Within DFT (HSE06), RbLiMnO₂ (Amm2, no. 38) (start: HSE06) is found to have a bandgap of the HSE06 calculation used as input to G0W0 of 1.92 eV.
LiNiFe₂O₄ (P1, no. 1) (start: HSE06) was studied in DFT (HSE06), where its bandgap of the HSE06 calculation used as input to G0W0 equals 1.04 eV.
CaCrF6 (R-3) was studied in DFT (HSE06), where its bandgap of the HSE06 calculation used as input to G0W0 equals 3.23 eV.
Within DFT (HSE06), Li2MnSnO4 (I-4m2) is found to have a bandgap of the HSE06 calculation used as input to G0W0 of 2.04 eV.